First-principles data

* Zr3C (space group R-3m, no. 166): r2SCAN product of resistivity and electron mean free path along the least favourable axis 22.5 ×10⁻¹⁶ Ω m²
* Ca6PdAg (space group I4/mmm, no. 139): r2SCAN product of resistivity and electron mean free path along the least favourable axis 40.2 ×10⁻¹⁶ Ω m²